First-principles data

| Crystal | Symmetry | Method | Energy of mixing from SrLiTeF and SrAgTeF in the P4/nmm structure [meV/atom] |
|---|---|---|---|
| tetragonal Sr<sub>4</sub>LiAg<sub>3</sub>Te<sub>4</sub>F<sub>4</sub> | I-42m, No. 121 | PBEsol | -5.227 |